Crystal; Symmetry; Method; ΔH_mix relative to WSSe (R3m) and ReSSe (R3m) [meV/atom]
ReW3S4Se4; R3m; PBE+D3(BJ); 5.018